Calculations on CdHg₂MgS₄ in I-42m with r2SCAN yield a refractive indices for light polarised (across c) of 2.513 and a refractive indices for light polarised (along c) of 2.464.